Task: estimate the LAK on r2SCAN geometries result for an O atom (bonded to 2 In and 1 Ga; 2.89 Å from the defect) at interstitial H (charge +1; as a hydroxyl; nearest metals Zn at 2.4 Å, Zn at 2.5 Å, In at 2.8 Å, Ga at 3.0 Å and In at 3.1 Å) in In-Ga-Zn oxide (amorphous, 2:1:2 metal atomic ratio) (remark: such values missed their lab check; a learned potential made the glass).
Answer: ¹⁷O NMR quadrupolar coupling parameter C_Q 4.90 MHz

Task: estimate the DFT (r2SCAN) result for an O atom (bonded to 1 In, 1 Ga and 1 Zn; 3.24 Å from the defect) at interstitial H (charge -1; as a hydroxyl; nearest metals Zn at 2.4 Å, In at 2.7 Å, In at 2.8 Å, Zn at 2.9 Å and In at 2.9 Å) in amorphous InGaZnO4 of low density (4.75 g/cm³) (remark: not checked against measurements; a learned potential made the glass; metals trap two of the electrons, and in HSE06 such forms are almost never as stable as charge +1; includes a lasting rearrangement of the glass; without the cell's charged background, about 0.2 eV higher per unit of positive charge; with the core hole its sign may differ).
Answer: ΔE_B(O 1s, initial state) with respect to the pristine-film O average -0.40 eV and ΔE_B(O 1s, initial state) with respect to the same site in the defect-free cell -0.38 eV

Task: estimate the HSE06-D3//r2SCAN+rVV10 result for Hf(MeCp)2Me(OMe) adsorbed on amorphous Al2O3 with 7.2 OH per nm² (coverage 0.45 per nm², intact) (remark: not checked against measurements; one small patch, and a learned potential made the glass; the surface is metastable, as it has a lower form; a bond of the surface opens).
Answer: electronic adsorption energy ΔE_ads, exothermic negative -1.60 eV

Task: estimate the RPBE + defect scattering theory result for the Cl interstitial in tetragonal ditantalum silicide (I4/mcm) (remark: not checked against measurements; spin-orbit coupling would change it).
Answer: average residual resistivity per at.% over crystal directions, dilute limit 51.2 μΩ cm per at.%

Q: What does r2SCAN+rVV10 give for the (110)-oriented 180° domain wall in tetragonal PbTiO₃ (held at its room-temperature lattice) (remark: this method missed its lab check)?
A: The DW width 2ξ from tanh fit is 2.8 Å.

Q: What does transition-state theory on optB88-vdW//r2SCAN+rVV10 give for the reaction [C2H3O2]* + RuCp2 → C5H5* + [C2H3O2]Ru(C5H5) (RuCp2 = bis(cyclopentadienyl)ruthenium) at a full inhibitor layer of acetic acid (bound by AcOH + NH2* → C2H3O2* + NH3; 4.3 per nm²), less one molecule per cell, on amorphous Si₃N₄ surface with 4.3 NH₂ nm⁻² and 4.3 NH nm⁻² (1.16 nm² cell, gas at 10 Pa) (remark: not checked against measurements; from a constrained structure, not a true saddle; its edge-sharing tetrahedra may be unusually reactive; one patch of a glass that a learned potential made; the final products' energy is unknown; the slab has a lower form; with estimated vibrations)?
A: The lg(r_net / s⁻¹) per site, competing pathways excluded, T = 150 °C is -45.4, the lg(r_net / s⁻¹) per site, competing pathways excluded, T = 250 °C is -36.9 and the lg(r_net / s⁻¹) per site, competing pathways excluded, T = 350 °C is -31.0.

Task: estimate the HSE06 on r2SCAN geometries result for a Ga atom (bonded to 5 O; 3.96 Å from the defect) at an O vacancy (charge +2; the missing O was bonded to 2 In and 2 Ga; nearest metals Ga at 2.2 Å, In at 2.3 Å, In at 2.5 Å, Ga at 2.8 Å and Zn at 3.3 Å) in In-Ga-Zn oxide (amorphous, 4:1:1 metal atomic ratio) (remark: such values missed their lab check; a learned potential made the glass; includes a lasting rearrangement of the glass).
Answer: ⁷¹Ga C_Q -17.6 MHz

Task: estimate the r2SCAN+rVV10 result for bare m-HfO₂(001) with adsorbed CF₂ (coverage 0.95 per nm², reacted: split into CF (on Hf and O) and F (on Hf), 1 C-F bond opened) (remark: not checked against measurements; the surface is metastable, as it has a lower form).
Answer: reactive adsorption energy from the gas (negative if exothermic) -4.53 eV

Q: What does DFT (r2SCAN) give for the complex formed by a Si-on-C antisite and the O interstitial in 4H-silicon carbide (4H polytype, charge +2, C1 symmetry, local vibrational mode: the 5th highest of 5, shared by the defect's O and Si, in a phonon gap)?
A: The fraction of the mode's kinetic energy on a nearby C atom is 0.02 and the angle between the c axis and the displacement of the defect O atom is 67 degrees.

Task: estimate the HSE06-D3(BJ) on r2SCAN+rVV10 geometries result for a bilayer of α-In2Se3-type Ga2S3 (fourfold side down) in AbBcA BaAcB stacking (sites lettered from the bottom, anions in capitals) (remark: not checked against measurements).
Answer: potential step ΔV (upper minus lower vacuum) -3300.2 mV

Q: What does hybrid DFT (HSE06) give for B4-type AlN with 41.7% of its cation sites occupied by Sc, columnar dopant ordering along the c axis (stress-free, Al28Sc20N48 cell)?
A: The unit-cell parameter a is 3.309 Å and the lattice constant c is 4.963 Å.

Task: estimate the rev-vdW-DF2 result for the reaction Ti(NH2)CpCl3* → Ti(NH2)CpCl2* + Cl* on N/Ti-terminated TiN(100).
Answer: breaking Ti-Cl bond distance at the TS 3.61 Å, imaginary frequency of the transition state (magnitude, rigid slab) 68 1/cm, q_Bader(ads) at the TS -1.29 e and E_ZPE(TS) − E_ZPE(IS) -0.03 eV

Task: estimate the HSE06 ΔSCF on r2SCAN+rVV10 geometries result for a Mo atom (in F5Mo; bonded to 5 F, and to O of the surface) of reacted MoF6 (split into F5Mo (on O and Ti) and F (on Ti)) on bare anatase TiO2(101) (coverage 0.86 per nm²) (remark: its lab check passed, but had no case like this; its calibration, in a metal, may not carry over; other products may be lower; less sure, as electrons probably drifted into a level that the hole pulls down; functionals disagree widely; less sure for a transition metal in a compound).
Answer: Mo 3d5/2 core ionization energy (relative to the vacuum level of the surface with no adsorbate, calibrated using one experimental peak) 241.23 eV

Task: estimate the ωB97M-V//ωB97X-D3(BJ) result for the gas-phase dissociative ionization e⁻ + ZnCpMe → ZnMe⁺ + Cp + 2 e⁻ (remark: not checked against measurements).
Answer: reaction threshold energy from thermochemistry at 0 K 10.34 eV

Q: What does r2SCAN+rVV10 give for the polar Pca2₁ phase of Hf₀.₅Zr₀.₅O₂ with 6.25 cat.% Y and 6.25 cat.% Ta (stress-free, one quasi-random Hf14Zr14Y2Ta2O64 cell, uniform polarization reversal with oxygen crossing the cation planes, through Pbcm) (remark: not checked against measurements)?
A: The switching barrier E_b is 143.8 meV per formula unit, the energy difference between the reversed and initial states at fixed dopant positions is 0.2 meV per formula unit and the half the switched polarization along c is 67.4 μC/cm².

Task: estimate the B3LYP-D4/C-PCM result for SiH(GeH₃)₂–GeH₃ + H2O (aqueous Si–Ge cleavage, SiGe cluster model) (3 further explicit waters, in pure water, associative path) (remark: this method missed its lab check; ωB97M-V's barriers for Ge and SiGe are far above those from measured etch rates).
Answer: Gibbs energy change at 25 °C on going from the structure at the foot of the ωB97M-V barrier to the one at its top 128.6 kJ mol⁻¹